Q: What does r2SCAN+rVV10 give for the etch step *ZrCl + *O + HCl(g) → *ZrCl-Cl + *O-H, where Cl is shared with Zr (HCl splitting its H-Cl bond; once the site has reacted with 1 HCl) on clean monoclinic ZrO₂(1̄11) surface (1.33 nm^2 surface supercell)?
A: The ΔE_ZPE for the reaction, from isolated reactants to product is 0.14 eV.